Calculated properties

monoclinic RhNaK2F6 [Cc, no. 9] was studied in r2SCAN meta-GGA, where its calculated band gap equals 2.72 eV.